Simulation summary

Crystal & Space group & Theory & Magnetization M [μB/atom] \\
\hline
hexagonal Al3Co & P63/mmc, No. 194 & r2SCAN & 0.00 \\
monoclinic Li4B4C4H & Cm, No. 8 & r2SCAN & 0.00 \\